Simulation summary

Calculations on TMGa/Al(111) (clean surface) (molecularly adsorbed at 0.91 per nm²) with r²SCAN+rVV10 (remark: at best metastable, as a reacted form is lower in r2SCAN+rVV10) yield a shortest interfacial Ga-Al bond, adsorbate Ga to substrate Al of 3.00 Å and a largest Δd(Ga-C) on adsorption of 0.042 Å.